formula; system; method; remark; dTS(Si-Cl), breaking bond [Å]; imaginary frequency of the transition state (magnitude, rigid slab) [cm⁻¹]; net adsorbate charge at the transition state from Bader analysis [e]; ZPVE correction to the forward barrier height [eV]
dissociation of adsorbed SiCl4 into adsorbed SiCl3 and Cl on the I-covered, Si-terminated NbSi2(10-12) surface (5.2 I nm⁻²); simulation cell of 1.53 nm² in the surface plane; rev-vdW-DF2; the surface itself rearranges; 2.14; 81; -0.43; -0.02
the reaction SiH3Cl* → SiH3* + Cl* on Si-terminated PtSi(011) (axes b < a < c) precovered with 3.8 CH3 per nm²; 1.58 nm² cell; rev-vdW-DF2; -; 2.42; 217; -0.18; -0.05